With HSE06 (partly with r2SCAN force constants) + T-matrix and Boltzmann transport, we obtain for a substitutional Mo dopant in cubic C [Fd-3m, No. 227] (1×10^20 uncharged defects per cm³, each with 2 unpaired electrons) (remark: the same calculation in r2SCAN missed its lab check; leaves out scattering by the defect's spin or reorientation; from a small supercell, whose images affect the defect strongly) a relative lowering of the 300 K lattice thermal conductivity of 81 % and an extra thermal resistivity at T = 300 K of 1.6 m K/kW.
Calculations on Be solute atom at an Ru lattice site, coherent TB on (10-11), in hexagonal Ru [P6_3/mmc, No. 194] with RPBE on r2SCAN geometries (remark: not checked against measurements) yield a ΔE_seg (smaller-volume site in the fault plane, negative = segregation favored) of -0.683 eV.
With PBE0-D3(BJ), we obtain for the gas-phase reaction BCpMe2 → BMe2 + Cp a shortest B-C distance to the leaving ligand in the reactant of 1.611 angstrom, a r_max(B–C), leaving ligand, reactant of 3.247 angstrom, a total bond order to the leaving ligand (Wiberg-Mayer analysis) of 1.15, an inverse compliance constant of the breaking bond of 258 N/m, a sum of Bader atomic charges over the leaving ligand in the reactant of -0.62 e and an unrelaxed electronic dissociation energy of 425 kJ mol⁻¹.
Calculations on a vacant Ge site near the interface between a pseudomorphic Si0.75Ge0.25 layer and its Si(001) substrate (3.4 Å into the Si0.75Ge0.25 from interface 1, at a site bonded to 2 Ge + 2 Si, Fermi level at the VBM of Si0.75Ge0.25, against Ge) with DFT-HSE06 (remark: one site in one model; not checked against measurements) yield a defect formation energy in charge state +2 of 3.84 eV and a defect formation energy in charge state +1 of 3.70 eV.
Calculations on the etch step (*O)3Hf(OH) + HF(g) + H2O(g) → (*O)3HfF + H2O(g) + H2O(g) (HF replacing OH, with H2O as the proton's relay; Hf in place of the reacting Si atom) on α-cristobalite SiO2(101) with 4.9 single silanols per nm² (1.63 nm² cell) with RPBE//r2SCAN+rVV10 (remark: not checked against measurements) yield a ΔE (separated reactants → separated products) of -0.66 eV, an energy of the adsorbed products relative to the separated reactants of -1.25 eV and a combined desorption energy of the two volatile products of 0.59 eV.
With harmonic transition-state theory on rev-vdW-DF2, we obtain for the elementary step Hf(NH2)Cl4* → HfCl4* + NH2* on HfN(100) with mixed Hf/N termination (remark: this method missed its lab check on barriers; the program warned about an electronic state) a log10 k_fwd (s⁻¹) at 200 °C of 1.3, a log10 k_fwd (s⁻¹) at 300 °C of 3.3, a log10 k_fwd (s⁻¹) at 400 °C of 4.7 and a log₁₀(k_−1/s⁻¹), reverse step, per site with θ = 1 for each reacting adsorbate, T = 300 °C of 5.5.
Calculations on the gas-phase dissociative electron attachment e⁻ + TaOF → TaF⁻ + O with CCSD(T)//ωB97X-D3(BJ) (remark: not checked against measurements) yield a thermodynamic energy threshold E_thr at 0 K of 7.26 eV.
With DFT (LDA), we obtain for wurtzite-structure Al0.75Sc0.25N with 16.7% of its cation sites occupied by Ga ((0001) epitaxial film, +1% biaxial strain, alloy modeled by one Al28Sc12Ga8N48 SQS) (remark: not checked against measurements) an a of 3.239 angstrom and a unit-cell edge c of 4.946 angstrom.
With scalar-relativistic ωB97M-V, we obtain for a pair of neutral Al and Rb atoms in vacuum (lowest-lying state found, measured from the free-atom dissociation limit) (remark: not checked against measurements) an E_int at R = 1.8 Å of 6.812 eV, an E_int at R = 2 Å of 3.701 eV, an E_int at R = 2.2 Å of 1.947 eV, an E_int at R = 2.4 Å of 0.908 eV, an E_int at R = 2.6 Å of 0.308 eV and an E_int at R = 2.8 Å of -0.006 eV.
With DFT-r2SCAN, we obtain for an O atom (bonded to 3 In; 3.56 Å from the defect) at interstitial H (charge +1; as a hydroxyl; nearest metals Zn at 2.4 Å, Zn at 2.4 Å, Ga at 2.7 Å, In at 2.9 Å and Zn at 3.4 Å) in amorphous InGaZnO4 with a low mass density of 4.75 g cm⁻³ (remark: not checked against measurements; a learned potential made the glass; without the cell's charged background, about 0.2 eV higher per unit of positive charge; with the core hole its sign may differ) an initial-state O 1s core-level shift (CLS) from the mean O binding energy in the defect-free film of 0.23 eV and an O 1s binding energy shift in the initial-state approximation, relative to the same atom without the defect of 0.14 eV.
Calculations on the intermediate in the aqueous cleavage of the Si-H bond of Si(GeH3)2F-H (a cluster model of SiGe) by water (3 further explicit waters, in pure water, associative path; at this point: adduct) with ωB97M-V/SMD//B3LYP-D4 yield a WBI of the Si–H bond to the leaving group of 0.90, an intrinsic atomic orbital (IAO) charge on the Si center of 0.86 e, an IAO charge on the leaving H of -0.18 e and a Wiberg bond index (WBI) for the new Si-O bond of 0.44.
With r2SCAN+rVV10, we obtain for the reaction Cl(surface) + 1/2 F2(g) → F(surface) + 1/2 Cl2(g) on Cl-terminated Si(111) surface, one Cl atop each top Si atom, after F substitution of 7.8 Cl nm⁻² (cell area 1.15 nm²) (remark: this method missed its lab check on metals) a mean differential reaction energy over the range from zero to this coverage of -2.02 eV.